## Rb2TeSe4 (C2/m)
r2SCAN+rVV10 results
aa component of the lattice thermal conductivity tensor at 300 K (BTE with r2SCAN force constants): 1.03 W/(m·K)
r2SCAN lattice thermal conductivity κL in the b direction at 300 K from the phonon Boltzmann equation: 0.86 W/(m·K)
lattice thermal conductivity along [001] at 300 K obtained by solving the BTE with r2SCAN force constants: 1.34 W/(m·K)
κ-weighted median phonon MFP (r2SCAN, BTE, 300 K): 9.1 nm
Tr(κL)/3 of the isotopically pure material at 300 K (BTE, r2SCAN functional): 0.99 W/(m·K)
four-phonon contribution to the total scattering rate of heat-carrying phonons at 300 K (BTE, r2SCAN): 11.0 %

## Ba1 Bi1 Rh1 (C2/m, #12)
DFT (r2SCAN) results
calculated bandgap: 0.0 eV

## Hf1 N3 Zr2 (P-3m1, #164)
DFT (r2SCAN) results
total magnetic moment per atom: 0.0 μB per atom

## F3 Li1 V1 (R3c, #161)
Boltzmann equation in r2SCAN+U results
remark: without scattering by spins
κL,max/κL,min at 300 K from the r²SCAN+U phonon BTE: 1.10
smallest principal value of the lattice thermal conductivity tensor at 300 K from the Boltzmann transport equation with r²SCAN+U: 3.40 W/(m·K)
mean phonon thermal conductivity κph at 300 K calculated using r2SCAN with a Hubbard U correction: 3.51 W/(m·K)

## N4 Ti3 Zr1 (Cmmm, #65)
DFT (r2SCAN) results
modulus of elasticity in shear: 183 GPa
Young's modulus: 451 GPa

## Cu1 F6 In1 (R-3, #148)
r2SCAN+U results
density: 4.88 g cm⁻³
signed distance to the hull of all other phases (positive above): 3 meV/atom

## As3 Ca3 Ga1 (Pnma, #62)
DFT (r2SCAN) results
total magnetic moment per atom: 0.0 μB per atom

## As3 Be2 Ge2 P1 (C2, #5)
DFT (r2SCAN) results
E_form: -0.3 eV atom⁻¹

## PdTe2 (P-3m1), (0001) surface
DFT (r2SCAN) results
work function φ: 4.8 eV

## Ba3 O9 Sc4 (R-3m, #166)
PBE0 results
total magnetic moment per atom: 0.0 μB per atom

## Ba2 F6 O1 Ti1 (Cc, #9), (010) surface plane
r2SCAN+U+rVV10 results
specific surface energy: 0.6 J m-2

## Hf1 O6 Sr4 (R-3c, #167)
hybrid DFT (HSE06) results
aa component of the lattice thermal conductivity tensor at 300 K (phonon Boltzmann equation, DFT-HSE06): 2.23 W/(m·K)
κ_lat along the b axis at 300 K from the phonon Boltzmann equation in HSE06: 2.23 W/(m·K)
c-axis lattice thermal conductivity at 300 K from the Boltzmann transport equation with HSE06: 3.38 W/(m·K)
phonon MFP at 50% of cumulative κL at 300 K from the HSE06 Boltzmann transport equation: 15.7 nm
mean phonon thermal conductivity κph at 300 K for isotopically pure material (Boltzmann transport, HSE06): 2.61 W/(m·K)
relative contribution of four-phonon processes to the scattering of heat-carrying modes at 300 K, from the Boltzmann transport equation with HSE06: 9.8 %

## B2 Ca1 Hf1 O6 (R-3, #148)
DFT (r2SCAN) results
aa component of the lattice thermal conductivity tensor at 300 K (BTE with r2SCAN force constants): 7.77 W/(m·K)
r2SCAN lattice thermal conductivity κL in the b direction at 300 K from the phonon Boltzmann equation: 7.77 W/(m·K)
lattice thermal conductivity along [001] at 300 K obtained by solving the BTE with r2SCAN force constants: 4.83 W/(m·K)
κ-weighted median phonon MFP (r2SCAN, BTE, 300 K): 40.3 nm
Tr(κL)/3 of the isotopically pure material at 300 K (BTE, r2SCAN functional): 6.91 W/(m·K)
four-phonon contribution to the total scattering rate of heat-carrying phonons at 300 K (BTE, r2SCAN): 4.6 %

## Cs1 O6 Sb1 Te1 (Imma, #74)
DFT (r2SCAN) results
aa component of the lattice thermal conductivity tensor at 300 K (BTE with r2SCAN force constants): 5.58 W/(m·K)
r2SCAN lattice thermal conductivity κL in the b direction at 300 K from the phonon Boltzmann equation: 6.56 W/(m·K)
lattice thermal conductivity along [001] at 300 K obtained by solving the BTE with r2SCAN force constants: 5.91 W/(m·K)
κ-weighted median phonon MFP (r2SCAN, BTE, 300 K): 34.6 nm
Tr(κL)/3 of the isotopically pure material at 300 K (BTE, r2SCAN functional): 6.04 W/(m·K)
four-phonon contribution to the total scattering rate of heat-carrying phonons at 300 K (BTE, r2SCAN): 15.2 %

## Ga3 Ir1 Ti2 (P6_3/mmc, #194)
DFT (r2SCAN) results
compression modulus: 160 GPa

## MgZnSe2 (P-4m2)
r2SCAN+rVV10 results
mean atomic volume: 24 Å3/atom